Simulation summary

Calculations on layered hexagonal MgMoN2 with DFT-PBEsol (remark: without LO-TO splitting) yield a highest optical phonon frequency at Γ of 781 cm-1.